DFT results

Within r2SCAN-D4//ωB97X-D3(BJ), gaseous ReO(OH)⁺ (quartet, cation of: hydroxooxorhenium) (remark: the doublet is spin-contaminated, so the true gap may differ much) is found to have an electronic energy difference E(doublet) − E(quartet) of 0.46 eV. One Kr atom in porous organosilicate glass (SiCOH) with two methyl groups to three Si (modelled as Si27C18O45H54) (at one cell's bottleneck, centred 2.56 Å from the nearest atom of the undisturbed glass, closest contact Kr to H 2.92 Å) was studied in r2SCAN on r2SCAN+rVV10 geometries (remark: not checked against measurements; the glass is a bond-switching model), where its activation energy for permeation, from the gas phase to the top of the easiest path through the glass equals 0.05 eV and its activation energy for diffusion, from the most stable site to the top of the easiest path through the glass equals 0.13 eV. Within CCSD(T)//PBE0-D3(BJ), the gas-phase reaction SnMe3(OCH2CF3) → SnMe3 + OCH2CF3 (remark: not checked against measurements) is found to have a reaction enthalpy for bond cleavage at 298 K of 375.2 kJ mol⁻¹. Bis(cyclopentadienyl)dimethylhafnium adsorbed on a full inhibitor layer of acetylacetone (enol) (bound by Hacac + OH* → C5H7O2* + H2O; 3.3 per nm²), less one molecule per cell, on amorphous HfO2 with 6.7 OH per nm² (1.19 nm² cell) was studied in transition-state theory on ωB97M-V//r2SCAN+rVV10 (remark: not checked against measurements; one patch of a glass that a learned potential made; with estimated vibrations), where its Arrhenius activation energy of molecular desorption at 250 °C equals 0.61 eV, its 150 °C rate constant for desorption as the intact molecule, as log10(k/s⁻¹) equals 10.5, its 250 °C rate constant for desorption as the intact molecule, as log10(k/s⁻¹) equals 11.9 and its 350 °C rate constant for desorption as the intact molecule, as log10(k/s⁻¹) equals 12.9.